MnGa2PoO8 [Cmmm] by r²SCAN => heat of formation -1.54 eV/atom
SrCu2Sb2 [C2/m] by r²SCAN => heat of formation -0.50 eV/atom
Y2Cu3Si [Pmm2] by r²SCAN => heat of formation -0.44 eV/atom
CuCd(SeO3)2 [P2_1/c] by r²SCAN => heat of formation -0.96 eV/atom
C22H19NOSe [P1] by r2SCAN+rVV10 => heat of formation -0.02 eV/atom
WPd7Pt4 [P-1] by r²SCAN => heat of formation -0.11 eV/atom
CsAlThS4 [P2_1/m] by r2SCAN+rVV10 => heat of formation -1.85 eV/atom
NaPu2Br6 [R3] by r2SCAN+U => heat of formation -1.92 eV/atom
AuTaS2 [P63/mmc] by r²SCAN => heat of formation -0.90 eV/atom
Y2InGa3 [Fmmm] by r²SCAN => heat of formation -0.66 eV/atom
Sc4FeRu3 [I4/mmm] by r²SCAN => heat of formation -0.43 eV/atom
Ba2ZnSbS5 [Cmc2_1] by r2SCAN+rVV10 => heat of formation -1.38 eV/atom
KBeGaAs2 [C2/m] by r²SCAN => heat of formation -0.46 eV/atom
Sc8OSe4S3 [R-3m] by r²SCAN => heat of formation -2.02 eV/atom
K7O2BrCl2 [I4/mmm] by r2SCAN+rVV10 => heat of formation -1.68 eV/atom
Ca2MgIn5 [I4/mmm] by r²SCAN => heat of formation -0.39 eV/atom
YTiF6 [Immm] by r2SCAN+U => heat of formation -4.04 eV/atom
C16H20O2 [P-1] by r2SCAN+rVV10 => heat of formation -0.17 eV/atom
Dy5NiPb3 [P6_3/mcm] by r²SCAN => heat of formation -0.67 eV/atom
MgCuSi [P4/nmm] by r²SCAN => heat of formation -0.16 eV/atom
La5IrIn [P4/mmm] by r²SCAN => heat of formation -0.47 eV/atom
Ba6IrP [P-31m] by r2SCAN+rVV10 => heat of formation -0.41 eV/atom
YCu2Au4Al [R-3m] by r²SCAN => heat of formation -0.40 eV/atom
LiTl2CeBr6 [P2_1/c] by r2SCAN+U => heat of formation -1.64 eV/atom
VCrAlC [P-3m1] by r²SCAN => heat of formation -0.35 eV/atom
Cs4LiPu3O12 [I4/m] by r2SCAN+U => heat of formation -2.38 eV/atom
YMg3Ag2 [P6_3/mmc] by r²SCAN => heat of formation -0.20 eV/atom
NaTl2CuF8 [P-1] by r²SCAN => heat of formation -2.08 eV/atom
YbTi(PO4)2 [C2/m] by r2SCAN+U => heat of formation -3.02 eV/atom
Sc3Cu2Ga4 [C2/m] by r²SCAN => heat of formation -0.59 eV/atom
(ClF2)(AsF6) [C2/c] by r2SCAN+rVV10 => heat of formation -1.70 eV/atom
KLiPaS3 [P21/m] by r2SCAN+rVV10 => heat of formation -1.74 eV/atom